First-principles data

PET-OMAD-S+D3(BJ) (machine-learned potential) gives Ga-site In (In_Ga) in monoclinic GaAl3N4 (space group P2_1, #4) (substitution level 1/4) a substitution energy E_sub of 1.55 eV.
GAM gives O-site P (P_O) (1-fold site) in orthorhombic Bi2TiO5 (space group Cmc2_1, #36) (substitution level 1/20) (remark: doubtful: it includes the strain energy of another functional's geometry) a substitution energy E_sub of 5.41 eV.